First-principles data

| Compound | Space group | Case | measured | Method | Result |
|---|---|---|---|---|---|
| intermetallic Ca₂Mg₂Zn₁₅ | R-3m, #166 | - | - | DFT (r2SCAN) | magnetic moment 0.00 μ_B/atom |
| PdBi2 | I4/mmm | - | density 11.87 g/cm³ (β, X-ray density) | r2SCAN+rVV10 | crystallographic density D_x 11.79 g cm⁻³; formation energy with respect to competing phases 49 meV/atom; atomisation energy per atom 3.35 eV per atom; total density of states (TDOS) at E_F 0.42 per eV per atom |
| intermetallic ScCu₃Ga₂ | P6₃/mmc, #194 | - | - | DFT (r2SCAN) | crystallographic density D_x 7.20 g cm⁻³; formation energy with respect to competing phases 35 meV/atom; atomisation energy per atom 3.88 eV per atom; total density of states (TDOS) at E_F 0.30 per eV per atom |
| Li2AgBi | F-43m | - | - | the RPA on the rivals' mixture (on r2SCAN's orbitals) | energy above the mixture of competing phases (RPA) 15 meV/atom |
| CaAg₂O₂Br₂ | C2/m, #12 | - | - | r2SCAN+rVV10 | formation energy -1.06 eV per atom |
| thorium lead boride (Th₅Pb₃B) | P6₃/mcm, #193 | - | - | DFT (r2SCAN) | bulk modulus 76 GPa |
| intermetallic SrCa₂LaIr | P4/mmm, #123 | (110) surface | - | PET-MAD | adsorption energy of intact N₂ from a machine-learned potential, with geometries optimized by the same potential -2.31 eV |
| Pt₂P₂HS₂Cl | Pc, #7 | - | - | DFT (r2SCAN) | formation energy -0.61 eV per atom |
| cesium indium telluride (CsInTe₂) | C2/c, #15 | - | - | r2SCAN+rVV10 | bulk modulus 19 GPa |
| MnBe6C2N2 | R-3m | - | - | hybrid DFT (HSE06) | theoretical direct band gap 2.63 eV |
| LiHg2InTe4 | I-4 | temperature: 600, bands: hse06, carriers: holes, doping: 19 | - | strained cells' levels (r2SCAN, without spin-orbit coupling) | deformation potential constant for holes 1.3 eV |
| iron gold rhodium oxide (FeAu₂RhO₄) | R-3m, #166 | (10-14) surface | - | r2SCAN+U | ionization energy 4.95 eV |
| intermetallic Cu₃In | I4/mmm, #139 | - | - | DFT (r2SCAN) | intrinsic resistivity at 300 K 4.3 μΩ-cm |
| AlGa₃Sb₂As₂ | P-4m2, #115 | carriers: holes | - | HSE06 with spin-orbit coupling where it matters, at 300 K | hole density-of-states effective mass (HSE06) 0.21 m_e |
| copper beryllium tin telluride (Cu₂BeSnTe₄) | I-4, #82 | (101) surface | - | r2SCAN+rVV10 | surface formation energy 0.55 J/m^2 |
| TaMo4N3 | P-6m2 | - | - | DFT (r2SCAN) | magnetic moment 0.00 μ_B/atom |
| intermetallic Fe₈Co₃Au | P4/mmm, #123 | (001) surface | - | DFT (r2SCAN) | surface formation energy 1.50 J/m^2 |
| barium magnesium oxide (BaMgO₂) | P3₁21, #152 | (10-10) surface | - | DFT (r2SCAN) | surface formation energy 1.05 J/m^2 |
| Be₄Sb₂SiTe₃ | I-4m2, #119 | - | - | DFT (r2SCAN) | magnetic moment 0.00 μ_B/atom |
| SrPb2 | Pnma | - | - | DFT (r2SCAN) | crystallographic density D_x 7.90 g cm⁻³; formation energy with respect to competing phases 24 meV/atom; atomisation energy per atom 3.00 eV per atom; total density of states (TDOS) at E_F 0.02 per eV per atom |
| BiGe₂O₆ | P-31m, #162 | NM calculation | - | r2SCAN+rVV10 | formation energy -1.64 eV per atom |
| calcium beryllium germanide (CaBeGe) | P4/nmm, #129 | - | - | DFT (r2SCAN) | pressure derivative of the highest zone-centre vibrational frequency 6.80 cm⁻¹ per GPa; mode Grüneisen parameter γ_i for the highest zone-centre optical mode 0.85; pressure-induced shift rate of the highest-frequency Raman peak 6.77 cm⁻¹ per GPa; minimum Grüneisen parameter of zone-center modes above 50 cm⁻¹ 0.85; hydrostatic bulk modulus 60 GPa; highest zone-centre vibrational wavenumber excluding the longitudinal-optical (LO) shift 481 cm-1 |
| intermetallic Mg₄RhCu | P4/mcc, #124 | spin-orbit: if heavy | - | phonons alone in r2SCAN, at 300 K | intrinsic (phonon-limited) resistivity ρ_e-ph at room temperature (r²SCAN plus SOC correction, if any) 13.81 μΩ-cm; electron MFP at room temperature (r²SCAN, incl. SOC correction if any) 14.4 nm |
| calcium aluminum vanadium oxide (Ca₂AlVO₆) | P2₁/c, #14 | - | - | r2SCAN+U | ε_s 40.5 |
| Cu₃Na₃SeS₂ | Cmcm, #63 | - | - | r2SCAN+rVV10 with independent particles and HSE06's gap, at long wavelengths | independent-particle birefringence Δn in the long-wavelength limit 0.476; independent-particle refractive index in the long-wavelength limit 2.46 |
| AgBiHfTiO6 | R3 | - | - | r2SCAN with the gap of HSE06, with independent particles | imaginary part of the film's refractive index at 532 nm 0.00; n_film(532 nm) 2.36 |
| AuZnCuSiTe₄ | I-4, #82 | - | - | AMSET without the carriers' screening of phonons (r2SCAN's bands fitted to HSE06's, with spin-orbit coupling) | AMSET-calculated electron mobility μ_e at room temperature 525 cm² V⁻¹ s⁻¹; n-type Seebeck coefficient S (10¹⁹ cm⁻³, 300 K, AMSET) -198 uV/K; second-best-axis μ_n at room temperature computed with AMSET 546 cm² V⁻¹ s⁻¹; polar optical phonon scattering rate of electrons in the pure crystal at room temperature 12.5 per ps; POP share of the total electron scattering rate at room temperature (pure crystal) 84 %; n-type electrical conductivity from AMSET at a carrier density of 10¹⁹ cm⁻³ and T = 300 K 444 S/cm |
| ordered Mg₀.₇₅Hg₀.₂₅Po | Pmn2₁, #31 | temperature: 300 | - | r2SCAN+rVV10 | maximum directional lattice thermal conductivity at room temperature from the Boltzmann transport equation with r2SCAN 0.67 W/m·K; isotope-pure κ_ph at room temperature, averaged over directions (BTE, r2SCAN) 0.59 W/m·K; r2SCAN+rVV10 four-phonon scattering fraction for heat-carrying modes at room temperature 31 %; cutoff MFP giving half of the total lattice thermal conductivity at room temperature by the BTE with the r2SCAN meta-GGA 11.2 nm; r2SCAN-BTE κ_l ∥ a at room temperature 0.59 W/m·K; BTE-calculated b-direction phonon thermal conductivity κ_ph at room temperature in r2SCAN 0.51 W/m·K |
| hexagonal close-packed ruthenium | - | - | - | anisotropic Eliashberg theory in r2SCAN | superconducting transition temperature from anisotropic Eliashberg theory in r2SCAN, including any correction for spin-orbit coupling 1.5 K |
| Al₆TeO₁₂ | R-3, #148 | temperature: 300 | - | Boltzmann equation in the hybrid HSE06 | orientationally averaged κ_ph at room temperature from the BTE with HSE06 force constants 21.72 W/m·K; smallest eigenvalue of κ_lat (HSE06, phonon BTE, T = 300 K) 20.93 W/m·K; ratio of κ_L along the most conductive direction to that along the least conductive at room temperature (Boltzmann transport, HSE06) 1.11; mean relative phonon linewidth at room temperature (BTE, HSE06) 0.70 %; proportion of lattice thermal conductivity due to interband phonon tunnelling at room temperature (Boltzmann transport, HSE06) 3.14 % |
| Zr2NbSe | P4/nmm | spin-orbit: if heavy | - | r2SCAN with the coupling to phonons | Sommerfeld constant from r2SCAN with any spin-orbit coupling correction included 13.51 mJ/(mol K²) |
| scandium tungsten carbide (Sc₂WC₃) | C2/m, #12 | - | - | DFT (r2SCAN) | crystallographic density D_x 7.47 g cm⁻³; formation energy with respect to competing phases 4 meV/atom; atomisation energy per atom 7.03 eV per atom; total density of states (TDOS) at E_F 0.14 per eV per atom |